Calculated properties

Task: estimate the r2SCAN result for Ba2ThTiO6 (Fm-3m).
Answer: net spin moment 0.00 Bohr magnetons per atom